Simulation summary

PET-OMat-S (machine-learned potential) gives Hg5Zn2Se7 (space group I-4m2) a lowest optical phonon at the zone centre (negative if imaginary) of 19.76 cm⁻¹, a mean lattice thermal conductivity at 300 K of 1.021 W/(m K), a lattice thermal conductivity across the c axis at 300 K of 1.187 W/(m K) and a mean lattice thermal conductivity at 300 K with a single isotope of each element of 1.026 W/(m K).
GGA-PBEsol predicts that Li2Ba2ZrS5 (space group C2/m) (-0.5% biaxial strain in the (001) plane) has a volume of 22.4 Å³/atom.
MACE-MPA-0+D3(BJ) (machine-learned potential) gives Bi2Sb2SSeTe4 (space group Cm) (remark: without LO-TO splitting) a top optical phonon of 211 cm-1.
r2SCAN meta-GGA gives SnPb2SiO8 (space group Cmmm) a calculated band gap of 0.23 eV.